Calculated properties

According to r2SCAN on r2SCAN+rVV10 geometries, an N atom (in C6H18N3Sn; bonded to 2 C and Sn; one of 2 alike) of reacted Sn(NMe2)4 (split into C6H18N3Sn (on Cu) and C2H6N (on Cu)) on bare Cu(100) surface (surface coverage 0.99 nm⁻²) (remark: other products may be lower) has a Bader charge of N (ground state) of -1.28 e, a Bader charge of N (with the core hole, counting its charge) of -1.19 e, an adsorbate's gain of Bader electrons with the core hole (which overstates the charge transfer) of 0.68 and a range of the initial-state N 1s shifts over the like atoms (highest less lowest) of 0.33 eV. According to r2SCAN on r2SCAN+rVV10 geometries, an N atom (bonded to 2 C and Zr) of intact adsorbed ZrCp(NMe2)3 on bare Al(111) surface (surface coverage 0.91 nm⁻²) (remark: partly dissociated, with a bond stretched by over 18%; the hole is probably overscreened in this small cell; a charge-transfer final state, so the main line may lie higher) has a Bader charge of N (with the core hole, counting its charge) of -1.18 e and an adsorbate's gain of Bader electrons with the core hole (which overstates the charge transfer) of 0.78. According to r2SCAN, Be on B's site next to C on B's site in h-BN in P63/mmc (at the measured lattice, charge 0, atom: N with 1 C at 1.33 Å, 1 B at 1.46 Å and 1 Be at 1.59 Å, 1.3 Å from the defect) has a Bader charge of N (ground state) of -1.83 e and a change in the Bader charge of N (from the perfect crystal) of 0.39 e. According to r2SCAN on r2SCAN+rVV10 geometries, an N atom (bonded to 2 C and Ta; N-C 1.43 to 1.45 Å, N-Ta 2.04 Å; one of 4 alike) of intact adsorbed Ta(NMe2)5 on clean C54-TiSi2(001) (surface coverage 0.64 nm⁻²) (remark: the thin slab distorts; the surface is metastable, as it has a lower form; at best metastable, as a reacted form is lower) has a Bader charge of N (ground state) of -1.28 e and a range of the initial-state N 1s shifts over the like atoms (highest less lowest) of 0.06 eV. According to r2SCAN on r2SCAN+rVV10 geometries, an N atom (in C8H26N4Zr; bonded to 2 C and Zr; one of 2 alike) of reacted Zr(NMe2)4 (turned into C8H26N4Zr (with H2 from the slab, on O)) on hydroxylated monoclinic HfO2(001), with 7.6 bridging OH per nm² (coverage 0.95 per nm²) (remark: other products may be lower) has a Bader charge of N (ground state) of -1.29 e, a Bader charge of N (with the core hole, counting its charge) of -1.21 e, an adsorbate's gain of Bader electrons with the core hole (which overstates the charge transfer) of 0.16 and a range of the initial-state N 1s shifts over the like atoms (highest less lowest) of 0.10 eV. According to r2SCAN on r2SCAN+rVV10 geometries, an N atom (in H3N2; bonded to 2 H and N, and to Ti of the surface; accepting an H bond from O) of the adsorbed product of the step OH* + N2H4 → NHNH2* + H2O on hydroxylated anatase TiO2(001) at a terminal OH coverage of 4.7 nm⁻² (surface coverage 0.78 nm⁻²) (remark: the real surface's full reconstruction is left out; the product may have lower forms) has a Bader charge of N (ground state) of -0.86 e, a Bader charge of N (with the core hole, counting its charge) of -0.95 e and an adsorbate's gain of Bader electrons with the core hole (which overstates the charge transfer) of 0.35. According to r2SCAN on r2SCAN+rVV10 geometries, an N atom (in a molecule with no bond to the surface; bonded to 2 C and Mo; one of 2 alike) of intact adsorbed Mo(NtBu)2(NMe2)2 on α-Al2O3 (0001) (hydroxylated, bridging OH: 15.3 nm⁻²) (surface coverage 0.73 nm⁻²) has a Bader charge of N (ground state) of -1.22 e, a Bader charge of N (with the core hole, counting its charge) of -1.17 e, an adsorbate's gain of Bader electrons with the core hole (which overstates the charge transfer) of 0.07 and a range of the initial-state N 1s shifts over the like atoms (highest less lowest) of 0.20 eV.